{"compound": "amorphous Hf0.75Si0.09Zr0.09Ta0.07O2.04", "method": "r2SCAN+rVV10", "remark": "a learned potential made the glass", "harmonic specific heat at 500 K [kJ/(kg K)]": 0.351, "harmonic specific heat at 600 K [kJ/(kg K)]": 0.364}
{"compound": "amorphous S0.33Sb0.31Se0.25Ge0.11", "method": "r2SCAN+rVV10", "remark": "a learned potential made the glass", "dielectric constant (electronic part)": 8.89, "ε(0)": 19.9}
{"compound": "glassy Al2O3-SiO2-HfO2-TiO2 (molar ratio 30.7:27.5:24.8:17)", "method": "r2SCAN+rVV10", "remark": "a learned potential made the glass", "volumetric mass density [g/cc]": 4.41}
{"compound": "amorphous silicon zirconium aluminum oxynitride (Zr/(Si+Zr+Al) = 0.24, Al/(Si+Zr+Al) = 0.2, N/(N+O) = 0.1)", "method": "r2SCAN+rVV10", "remark": "a learned potential made the glass", "dielectric constant (electronic part)": 2.98, "ε(0)": 7.97}
{"compound": "amorphous Al54La46 oxide", "method": "r2SCAN+rVV10", "remark": "a learned potential made the glass", "volumetric mass density [g/cc]": 4.83}
{"compound": "amorphous Te0.57Ge0.43", "method": "r2SCAN+rVV10", "remark": "a learned potential made the glass", "volumetric mass density [g/cc]": 5.48}
{"compound": "amorphous Si-N-O (40 at.% N and 20 at.% O, balance Si)", "system": "point defect Si_O", "method": "HSE06", "remark": "this method missed its lab check in oxides; a learned potential made the glass", "1σ site-to-site variation in the vertical trap level above E_V, charge state change -2 to -1 [eV]": 0.61}
{"compound": "amorphous silicon aluminum calcium oxynitride (Al/(Si+Al+Ca) = 0.3, Ca/(Si+Al+Ca) = 0.05, N/(N+O) = 0.52)", "method": "r2SCAN+rVV10", "remark": "a learned potential made the glass", "harmonic specific heat at 100 K [kJ/(kg K)]": 0.207, "harmonic specific heat at 150 K [kJ/(kg K)]": 0.363, "harmonic specific heat at 200 K [kJ/(kg K)]": 0.504, "harmonic specific heat at 250 K [kJ/(kg K)]": 0.623, "harmonic specific heat at 300 K [kJ/(kg K)]": 0.723, "harmonic specific heat at 400 K [kJ/(kg K)]": 0.870}